Simulation summary

Within ωB97X-D3(BJ), the product complex of the gas-phase silylation Mo(CH2CHCH2)Cp(CO)2 + Si2Cl6 → Mo(SiCl3)Cp(CO)2 + SiCl3CH2CHCH2 (singlet) is found to have an entropy at 298 K and 1 bar relative to the separated reactants of -193.1 J/(mol K), a C-Si distance (additional bond between the two reactants) of 2.59 Å, a C-Si Mayer bond order (additional bond between the two reactants) of 0.12 and a total Hirshfeld charge on the first reactant's atoms of 0.16 e.